Computed values

A sheet of CdI2 was studied in PBE (remark: doubtful), where its hole effective mass mh* harmonically averaged over directions equals 0.672 m_e. Within PBE, GaAlO3 (R3c) (+0.8% biaxial strain in the (0001) plane) is found to have a hole effective mass mh* harmonically averaged over directions of 1.592 m_e, an E_strained − E_unstrained of 1.644 meV/atom and a mean in-plane normal stress in the tension-positive convention of 3.817 GPa. rhombohedral BiFeO3 (R3c) (-1.5% biaxial strain in the (0001) plane) was studied in PBE, where its hole effective mass mh* harmonically averaged over directions equals 2.681 m_e, its largest atomic spin magnetic moment equals 3.684 μ_B, its E_strained − E_unstrained equals 5.444 meV/atom and its mean in-plane normal stress in the tension-positive convention equals -4.360 GPa. In experiments on unstrained BiFeO3 (perovskite, R3c), the ordered moment is 3.7 μB (for Fe, neutron diffraction). Within PBE+D3(BJ), In3GaSe4 (P3m1) (-0.5% uniaxial strain along [1-100]) is found to have a hole effective mass mh* harmonically averaged over directions of 0.128 m_e, an E_strained − E_unstrained of 0.121 meV/atom and a uniaxial stress (+ tensile, − compressive) of -0.287 GPa. monoclinic ordered Ge0.75Si0.25O2 (P2/m) (+2% isotropic strain within the (100) plane) was studied in LDA, where its hole effective mass mh* harmonically averaged over directions equals 1.407 m_e. cubic ordered Ba0.5Ca0.5Hf0.5Ti0.5O3 (F-43m) was studied in PBE (remark: doubtful), where its hole effective mass mh* harmonically averaged over directions equals 1.209 m_e. Within PBE, monoclinic ordered Ga0.5Al0.5N (Cm) is found to have a hole effective mass mh* harmonically averaged over directions of 0.579 m_e. orthorhombic GeC2O6 (C222) was studied in PBEsol (remark: doubtful), where its hole effective mass mh* harmonically averaged over directions equals 2.175 m_e. hexagonal SnMgS2 (P-6m2) was studied in vdW-DF2, where its hole effective mass mh* harmonically averaged over directions equals 2.094 m_e. rhombohedral ordered Hf0.5Zr0.25Ti0.25O2 (R3m) (at p = 2 GPa) was studied in PBE, where its hole effective mass mh* harmonically averaged over directions equals 0.744 m_e. triclinic ordered Sc0.5Al0.25Ga0.25N (P-1) (ordered P-1 structure with 80% unlike-atom pairs) was studied in PBEsol, where its hole effective mass mh* harmonically averaged over directions equals 0.398 m_e. orthorhombic Ba2ZnBiSb (Ima2) (+1.2% isotropic strain within the (100) plane) was studied in LDA, where its hole effective mass mh* harmonically averaged over directions equals 0.199 m_e, its E_strained − E_unstrained equals 2.799 meV/atom and its mean in-plane normal stress in the tension-positive convention equals 1.061 GPa. Within PBE+D3(BJ), W4Se7Te (P3m1) (-3% biaxial strain in the (0001) plane) is found to have a hole effective mass mh* harmonically averaged over directions of 0.818 m_e, an E_strained − E_unstrained of 27.84 meV/atom and a mean in-plane normal stress in the tension-positive convention of -7.624 GPa. WMoS2Se2 (Pm) (+2% biaxial strain in the (001) plane, other dimensions held) was studied in GFN1-xTB (tight binding), where its hole effective mass mh* harmonically averaged over directions equals 0.650 m_e, its E_strained − E_unstrained equals 8.664 meV/atom and its mean in-plane normal stress in the tension-positive convention equals 3.655 GPa. Within PBE, monoclinic Ti3SiO8 (C2/m) is found to have a hole effective mass mh* harmonically averaged over directions of 2.314 m_e. trigonal Sc2GaN3 (P-3m1) (constrained to the Sc2AlN3 lattice) was studied in PBE, where its hole effective mass mh* harmonically averaged over directions equals 0.568 m_e, its Voigt–Reuss–Hill shear modulus equals 126.9 GPa, its isotropic Young's modulus in the Voigt–Reuss–Hill (VRH) scheme equals 322.8 GPa, its C11 equals 451.7 GPa and its C12 equals 149.6 GPa. Al3PAs2 (P3m1) was studied in PBEsol, where its hole effective mass mh* harmonically averaged over directions equals 0.295 m_e, its Voigt–Reuss–Hill shear modulus equals 41.52 GPa, its isotropic Young's modulus in the Voigt–Reuss–Hill (VRH) scheme equals 105.6 GPa, its C11 equals 140.5 GPa and its C12 equals 49.61 GPa. BaSrHfSnO6 (Pmmm) (+1.6% uniaxial strain along [010], other dimensions held) was studied in LDA (remark: doubtful), where its hole effective mass mh* harmonically averaged over directions equals 1.155 m_e. rhombohedral ordered OsGe0.25Si0.75 (R3) (-1.5% isotropic strain within the (11-20) plane) was studied in LDA (remark: doubtful), where its hole effective mass mh* harmonically averaged over directions equals 1.345 m_e. monoclinic Al2Ga2SiO8 (C2/m) (uniaxially strained by +1.6% along [100], zero transverse strain) was studied in LDA, where its hole effective mass mh* harmonically averaged over directions equals 3.193 m_e. Within PBE, PbFCl (P63/mmc) (+1% uniaxial strain along [0001], other dimensions held) is found to have a hole effective mass mh* harmonically averaged over directions of 1.094 m_e, an E_strained − E_unstrained of 0.233 meV/atom and a uniaxial stress (+ tensile, − compressive) of 0.427 GPa. Within GLLB-SC, tetragonal CaPbTi2O6 (P4mm) (at p = 10 GPa) is found to have a hole effective mass mh* harmonically averaged over directions of 0.890 m_e. Within PBEsol, a sheet of In3Al2GaSe4Te2 is found to have a hole effective mass mh* harmonically averaged over directions of 0.265 m_e. Within LDA, monoclinic ScAlO3 (Cm) (remark: doubtful: the differences between the cells may be largely numerical noise or rounding) is found to have a hole effective mass mh* harmonically averaged over directions of 1.734 m_e.